DFT results

CaCo<sub>6</sub>Sb<sub>4</sub> (calcium cobalt antimonide) [P-6m2, No. 187], neutral V<sub>Co</sub> (10-fold site), 33-atom simulation cell / r2SCAN / mean outward shift of the defect site's first shell of neighbours -0.015 Å / largest shift of a host atom 0.148 Å
Cd<sub>5</sub>B<sub>3</sub>O<sub>9</sub>Cl [Cm, No. 8], neutral V<sub>O</sub> (site 3 of 5), 36-atom simulation cell / HSE06 / mean outward shift of the defect site's first shell of neighbours 0.064 Å / largest shift of a host atom 0.876 Å
SnTe<sub>2</sub> (tin telluride) [P-3m1, No. 164], neutral Sn<sub>Te</sub>, 27-atom simulation cell / r2SCAN+D3(BJ) / mean outward shift of the defect site's first shell of neighbours -0.053 Å / largest shift of a host atom 0.109 Å
intermetallic YAu<sub>5</sub> [F-43m, No. 216], neutral V<sub>Au</sub> (6-fold site), 24-atom simulation cell / r2SCAN / mean outward shift of the defect site's first shell of neighbours -0.227 Å / largest shift of a host atom 0.344 Å
intermetallic Ta<sub>3</sub>Cu<sub>2</sub> [I4/mmm, No. 139], neutral V<sub>Ta</sub> (14-fold site), 25-atom simulation cell / r2SCAN / mean outward shift of the defect site's first shell of neighbours -0.055 Å / largest shift of a host atom 0.112 Å
intermetallic ZrTi<sub>3</sub>Fe<sub>4</sub> [P4/mmm, No. 123], neutral Ti<sub>Zr</sub>, 32-atom simulation cell / r2SCAN / mean outward shift of the defect site's first shell of neighbours -0.052 Å / largest shift of a host atom 0.052 Å
InGaPSb [I212121], neutral Sb-on-P antisite, 32-atom cell / r2SCAN / mean outward shift of the defect site's first shell of neighbours 0.192 Å / largest shift of a host atom 0.196 Å
CaIr<sub>2</sub>SiGe [P4/nmm, No. 129], neutral V<sub>Ca</sub>, 30-atom simulation cell / r2SCAN / mean outward shift of the defect site's first shell of neighbours -0.019 Å / largest shift of a host atom 0.048 Å
Ge3Si6C [Imm2], neutral Ge vacancy (site 3 of 3), 50-atom cell / r2SCAN / mean outward shift of the defect site's first shell of neighbours -0.321 Å / largest shift of a host atom 0.522 Å
Li<sub>2</sub>SiTeO<sub>6</sub> [R3, No. 146], neutral V<sub>Li</sub> (6-fold site), 70-atom simulation cell / r2SCAN / mean outward shift of the defect site's first shell of neighbours 0.053 Å / largest shift of a host atom 0.161 Å
Hf<sub>2</sub>ZrNb<sub>2</sub>S<sub>10</sub> (hafnium zirconium niobium sulfide) [P3m1, No. 156], neutral V<sub>S</sub> (site 6 of 10), 45-atom simulation cell / r2SCAN+D3(BJ) / mean outward shift of the defect site's first shell of neighbours 0.242 Å / largest shift of a host atom 0.264 Å
MgPtAl5 [P4/mmm], neutral Mg-on-Pt antisite, 28-atom cell / r2SCAN / mean outward shift of the defect site's first shell of neighbours 0.090 Å / largest shift of a host atom 0.090 Å
intermetallic HfNbZn<sub>2</sub> [P4/mmm, No. 123], neutral V<sub>Zn</sub>, 32-atom simulation cell / r2SCAN / mean outward shift of the defect site's first shell of neighbours -0.013 Å / largest shift of a host atom 0.099 Å
Cd<sub>3</sub>Zn<sub>2</sub>SSe<sub>4</sub> [Cm, No. 8], neutral V<sub>Se</sub> (next to 3 Cd and 1 Zn), 30-atom simulation cell / r2SCAN / mean outward shift of the defect site's first shell of neighbours -0.350 Å / largest shift of a host atom 0.587 Å
intermetallic Ta<sub>2</sub>Pt<sub>9</sub>Ni [P4/mmm, No. 123], neutral V<sub>Pt</sub> (site 3 of 4), 24-atom simulation cell / r2SCAN / mean outward shift of the defect site's first shell of neighbours -0.042 Å / largest shift of a host atom 0.076 Å
intermetallic Sr<sub>2</sub>Zn<sub>7</sub>In [P-4m2, No. 115], neutral V<sub>Sr</sub>, 30-atom simulation cell / r2SCAN / mean outward shift of the defect site's first shell of neighbours -0.034 Å / largest shift of a host atom 0.133 Å